Computed values

r2SCAN gives SrTh3N4(0001) surface (R-3m, No. 166) a surface energy of 1.1 J/m2.

Experimentally, PtAl2 (Fm-3m) has a density of 7.963 g/cm³ (X-ray). r2SCAN gives fluorite-type PtAl2 a density of 8.06 g/cm³, an energy above competing phases of -32 meV/atom, a cohesive energy of 5.26 eV/atom and a states at Fermi level of 0.38 per eV per atom.

r2SCAN+rVV10 predicts that AlGeTe (P3m1, No. 156) has a density of 4.48 g/cm³, an energy above competing phases of -37 meV/atom and a cohesive energy of 3.77 eV/atom.

r2SCAN predicts that NaSrAs (P-62m, No. 189) has a binding energy of a hydrogen-like donor of 9.4 meV, an orbital radius of a hydrogen-like donor of 48.2 Å and a static permittivity that screens a point charge of 15.9.

HSE06 gives MgIn2Ti(BO3)4 (R-3, No. 148) an energy of formation of -2.4 eV/atom.

r2SCAN gives HoAgTi2O6 (Pm, No. 6) (remark: 4f moments left out) a net moment of 0.0 μB/atom.

a learned potential (on structures that it relaxed and DFT didn't) predicts that Co3Al2O6 (C2/m, No. 12) (ion: Cu, by: interstitial, directions: 1) has a migration barrier for interstitial Cu along the easiest path, by a learned potential of 3.27 eV.

r2SCAN+U predicts that Ti11SiO24 (C2, No. 5) has an energy of formation of -3.3 eV/atom.

r2SCAN predicts that MgHfW3O12 (P213, No. 198) has a bulk modulus of 41 GPa.

r2SCAN predicts that BaCaTh10P12 (P63/mmc, No. 194) has a surface energy of the lowest termination of the easiest face of 0.90 J/m² and a work function of the lowest termination of the easiest face of 2.99 eV.

r2SCAN predicts that Sc3As (Cmcm, No. 63) has a bulk modulus of 75 GPa.

HSEsol gives ScTaN (P4/nmm, No. 129) a density of 9.85 g/cm³ and an energy above competing phases of 55 meV/atom.